First-principles data

We ran r²SCAN with HSE06 band edges on a missing S atom (v_{S}) in ordered Mg0.25Zn0.75S in I-42m, tetragonal and found that its transition level ε(2+/0) measured from the VBM is 1.82 eV, its transition level ε(2+/0) measured down from the CBM is 1.80 eV, its acceptor ionization energy (0/-) is 3.22 eV, its transition level ε(0/-) measured down from the CBM is 0.39 eV, its transition level ε(-/2-) measured from the VBM is 3.52 eV and its transition level ε(-/2-) measured down from the CBM is 0.09 eV.